Calculated properties

As at the In position in indium gallium zinc oxide (ZnInGaO4) (space group R3m) (ordered model, charge +2, no free-carrier scattering, 1e20 defects/cm³, averaged over directions) was studied in HSE06 (partly with r²SCAN force constants) + T-matrix and Boltzmann transport (remark: the same calculation in r2SCAN missed its lab check on dopants that give free carriers; the defect's scattering is probably a little low; the real, disordered material conducts heat much less well; probably a little high, from the phonon mesh), where its excess thermal resistivity at room temperature equals 7.4 m K/kW.